DFT results

With r2SCAN, we obtain for rhombohedral Co3RuPd2 intermetallic (R3m, no. 160) (remark: the magnetic order is undecided) a maximum on-site magnetic moment of 2.10 μB, a μ_0M_s of 0.23 T, an absolute DOS spin polarization at EF of 15 % and an E(lowest non-FM order) − E(FM) of -28 meV per magnetic atom.
Calculations on cubic CaIr2O4 (calcium iridium oxide) (Fd-3m, no. 227) with r2SCAN yield a calculated electronic band gap of 1.6 eV.
With r2SCAN, we obtain for monoclinic Cs2Hf7O15 (cesium hafnium oxide) (C2/m, no. 12) a bulk modulus B of 43 GPa.
Calculations on triclinic Bi6Hf9Te16 (bismuth hafnium telluride) (P-1, no. 2) with r2SCAN+rVV10 yield a shear modulus of 11 GPa and a modulus of elasticity in tension of 30 GPa.
With r2SCAN, we obtain for hexagonal Gd4NiSi3O13 (P63, no. 173) a formation energy of -3.2 eV/atom.
Calculations on the (100) surface plane of orthorhombic ordered CdTe0.25Se0.75 (Pmm2, no. 25) with r2SCAN+rVV10 yield a specific surface energy of 0.4 J/m2.
Calculations on monoclinic ScInHfSe4 (scandium indium hafnium selenide) (P21/m, no. 11) with r2SCAN+rVV10 yield an atomic volume of 26 Å3/atom.
Calculations on rhombohedral Sn5Se9 (tin selenide) (R-3m, no. 166) with HSE06 yield a calculated electronic band gap of 0.1 eV.
Calculations on half-Heusler TaFeSb with HSE06 yield a calculated smallest direct band-gap energy Eg,dir of 2.44 eV.
With r2SCAN, from the Fermi surface, we obtain for B2 RhAl (Pm-3m) a ⟨ωp⟩ of 5.06 eV.
With r2SCAN+rVV10, we obtain for tetragonal CaCuGa6 intermetallic (P4/mmm, no. 123) a net spin moment of 0.0 Bohr magnetons per atom.
With r2SCAN+rVV10, we obtain for rhombohedral Sr5Pt2Cu2Sb4Cl2 (R-3m, no. 166) a formation energy of -1.3 eV/atom.
With LDA, we obtain for the (011) surface of Sr2LaCu2ZnSi3 (Cmcm) a vacuum work function of 3.6 eV.
Calculations on trigonal LiAcMg7Zn15N16 (P3m1, no. 156) with r2SCANh yield a calculated density of 5.90 g cm⁻³ and a ΔE vs. competing phases of 59 meV atom⁻¹.
Calculations on rhombohedral Sr4HfO6 (strontium hafnium oxide) (R-3c, no. 167) with HSE06 yield a calculated electronic band gap of 5.4 eV.
With r2SCAN+rVV10, we obtain for trigonal Mg9(CN2)7(OH)2F2 (P-3m1, no. 164) a formation energy of -1.2 eV/atom.
Calculations on orthorhombic MnNiSi (manganese nickel silicide) (Pnma, no. 62) with r2SCAN yield a Wulff-averaged surface energy of 1.90 J/m2, a fraction of the Wulff shape covered by the predominant {hkl} family of 33 %, an equilibrium morphology flatness of 1.04, an elongation of the equilibrium morphology of 1.01, a Wulff shape sphericity Ψ of 0.95 and an energy of formation for a particle 5 nanometres in size of -0.349 eV/atom.
With HSE06, we obtain for orthorhombic VS (vanadium sulfide) (Pmmn, no. 59) a calculated electronic band gap of 2.1 eV.
With r2SCAN, we obtain for orthorhombic Si7O4N6 (Cmc21, no. 36) a net spin moment of 0.0 Bohr magnetons per atom.
Calculations on 2H-GaAs with DD-r2SCANH with spin-orbit coupling yield a calculated electronic band gap of 1.3 eV. Experiment gives GaAs (cubic, F-43m) a band gap of 1.35 eV.
Calculations on monoclinic MnAl7Nb8O31F (Cm, no. 8) with r2SCAN (remark: the magnetic order is undecided) yield a net spin moment of 0.1 Bohr magnetons per atom.
Calculations on the (11-22) surface plane of hexagonal PtMo2N3 (platinum molybdenum nitride) (P-6m2, no. 187) with r2SCAN yield a specific surface energy of 2.5 J/m2.
Calculations on triclinic KMo2O4 (potassium molybdenum oxide) (P-1, no. 2) with r2SCAN yield a net spin moment of 0.0 Bohr magnetons per atom.
With the study of doping limits (r2SCAN, against HSE06's band edges), we obtain for KMgP (P4/nmm) a p-type Fermi-level pinning energy above the valence-band maximum of -0.26 eV and an n-type doping limit below the conduction band minimum of 0.04 eV.